| Crystal | Symmetry | Method | Result |
|---|---|---|---|
| Cd2V2O7 | P-31m | r2SCAN+U | calculated density 3.99 g/cm³ |
| HfVRhAl | F-43m | PBE | formation enthalpy -0.56 eV per atom |